| formula | space group | functional | net spin moment [Bohr magnetons per atom] |
|---|---|---|---|
| Al3Cu2 | P-3m1 | r2SCAN | 0.00 |